Q: What does r²SCAN+rVV10 give for the reaction O-BCl(OH)* + H2O → O-B(OH)2* + HCl (co-reactant's ligand exchange; following O-H* + BCl3 → O-BCl2* + HCl and then O-BCl2* + H2O → O-BCl(OH)* + HCl; the grafted B is bonded to one O of the surface) on α-cristobalite SiO2(101) with 4.9 single silanols per nm² (1.63 nm² cell)?
A: The slab HOMO energy vs. vacuum after reaction (any gas-phase product removed) is -8.09 eV, the slab LUMO energy relative to vacuum after the reaction step (any gaseous product removed) is -1.40 eV and the change in outward dipole moment per cell from the pre-reaction to the post-reaction surface (any gaseous product removed) is 0.25 e Å.